We ran DFT (PBEsol) on Zr2CN (No. 129) and found that its lattice parameter a is 3.258 Å, its lattice parameter c is 9.246 Å, its mass per unit volume is 7.054 g/cm^3, its nearest-neighbor distance averaged over all atoms is 2.275 Å and its average distance between Zr and its 6 nearest neighbours is 2.307 Å.
When a sheet of MoSe2 (two layers, turned 180°, Se over a hollow) is calculated with rev-vdW-DF2, the lattice parameter a is 3.303 Å, the nearest-neighbor distance averaged over all atoms is 2.539 Å, the thickness t measured between outermost atomic centres is 9.947 Å and the center-to-center interlayer distance is 6.596 Å.
We ran DFT (PBE) on Heusler Co2MnTi and found that its lattice parameter a is 5.839 Å, its mass per unit volume is 7.364 g/cm^3, its nearest-neighbor distance averaged over all atoms is 2.528 Å and its average distance between Ti and its 8 nearest neighbours is 2.528 Å.
When a 2D sheet of ZnIn2S4 (180°-twisted bilayer, S-on-Zn stacking) is calculated with PBE+D3(BJ), the lattice parameter a is 3.879 Å, the nearest-neighbor distance averaged over all atoms is 2.438 Å, the thickness t measured between outermost atomic centres is 21.82 Å and the center-to-center interlayer distance is 12.34 Å.
We ran PBE+D3(BJ) on a 2D sheet of BiSbTe3 and found that its lattice parameter a is 4.289 Å, its nearest-neighbor distance averaged over all atoms is 3.051 Å and its thickness t measured between outermost atomic centres is 7.503 Å.
When a sheet of WTe2 (two layers, turned 180°, Te over a hollow) is calculated with rev-vdW-DF2, the lattice parameter a is 3.539 Å, the nearest-neighbor distance averaged over all atoms is 2.733 Å, the thickness t measured between outermost atomic centres is 10.96 Å and the center-to-center interlayer distance is 7.332 Å.
When PtNiGe2 (Pmc21) is calculated with DFT (PBE), the lattice parameter a is 3.608 Å, the b-axis lattice constant is 6.077 Å, the lattice parameter c is 5.584 Å, the mass per unit volume is 10.83 g/cm^3, the nearest-neighbor distance averaged over all atoms is 2.426 Å and the average distance between Pt and its 10 nearest neighbours is 2.734 Å.
We ran PBE+D3(BJ) on a 2D sheet of BiSbSeTe2 (180°-twisted bilayer, Te-on-Sb stacking) and found that its lattice parameter a is 4.211 Å, its nearest-neighbor distance averaged over all atoms is 3.007 Å, its thickness t measured between outermost atomic centres is 17.22 Å and its center-to-center interlayer distance is 10.04 Å.